DFT (r2SCAN) predicts that the (001) surface of lithium peroxide [C2/m] (terminated by Li over O) has a surface energy of 0.3 J/m².
DFT (r2SCAN) predicts that the (001) surface of Ba3Cu2O5 [Immm] (ending in BaO over CuO) has a displacement of surface barium atoms away from the middle of the slab of 0.02 Å and a displacement of surface oxygen atoms away from the middle of the slab of -0.02 Å.
r2SCAN with HSE06 band edges predicts that H at an interstitial site in stannite CuZn₂GaS₄ (optimal growth conditions for forming the defect) has a defect formation energy ΔHD,q (q = +1, EF = EV) of 0.66 eV, a defect formation energy ΔHD,q (q = 0, EF = EV) of 2.47 eV and a defect formation energy ΔHD,q (q = -1, EF = EV) of 3.91 eV.
r2SCAN with HSE06 band edges gives K on Ba's site in BaZn(BO3)F [P-6] (remark: further charges may be stable) an E_ZPL (electron capture, initial charge 0) of 4.28 eV, a structural relaxation energy after a defect of charge 0 captures an electron of 1.14 eV, a mean phonon energy Eph for capture of an electron by the 0 charge state of 75 meV, a lower bound on the Huang–Rhys factor S for electron capture in charge state 0 of 15.1, a configuration-coordinate crossing-point barrier for electron capture by the 0 charge state of 2.16 eV and a PL band maximum ħω_max for radiative capture of a CBM electron in charge state 0 of 3.14 eV.
DFT (r2SCAN) predicts that Zr on Hf's site next to interstitial Cu in monoclinic HfO2 [P21/c] has a (3+/2+) charge transition level above the VBM of 0.36 eV, a (2+/+) charge transition level above the VBM of 1.69 eV and a (+/-) charge transition level above the VBM of 3.93 eV.
r2SCAN+rVV10 predicts that the (011) surface of AgGaTeSe [I2₁2₁2₁] (terminated by Se over Ga, from the bulk band edges) has an electron affinity of 4.7 eV.
DFT (r2SCAN) predicts that a single B ↔ Rh site swap in Rh₇B₃ [P6₃mc] (charge: 0) (remark: ends as another defect, in which an exchanged atom lies far from the site that it was given) has an antisite pair formation energy (nearby sites) of 4.60 eV.
r2SCAN+rVV10 gives Ta₂CTeSe [P3m1] a Fermi-level DOS including spin-orbit effects of 0.18 per eV per atom.